Calculated properties

## Sc3Co2Al [Fd-3m]
DFT (r2SCAN) results
computed VBM–CBM gap: 0.00 eV

## RuNbO4 [P21/c]
r2SCANh results
computed VBM–CBM gap: 1.04 eV

## PtGaSe [Pmn2₁, #31]
DFT (r2SCAN) results
computed VBM–CBM gap: 0.00 eV

## CsRb3InHf2ZrSbO12 [P3m1]
G0W0 with spin-orbit coupling results
computed VBM–CBM gap: 5.20 eV

## TiSb₂O₆(OH)₂ [C2/m, #12]
hybrid DFT (HSE06) results
computed VBM–CBM gap: 2.42 eV

## PbSnP₄N₈ [R3m, #160]
hybrid DFT (HSE06) results
computed VBM–CBM gap: 3.74 eV

## Ca2Ta2O7 [P21]
hybrid DFT (HSE06) results
computed VBM–CBM gap: 4.92 eV

## Ti₂Pd₂Pt [Cmcm, #63]
DFT (r2SCAN) results
computed VBM–CBM gap: 0.00 eV